Task: estimate the MACE-MPA-0 (machine-learned potential) result for V₂Au in C2/m.
Answer: incompressibility 146 GPa